PH₃ on freestanding 1L-MoSe₂, molecular adsorbate, areal density 0.66 nm⁻² by ωB97M-V//r²SCAN+rVV10 (remark: not checked against measurements) -> adsorption energy (negative if bound) -0.22 eV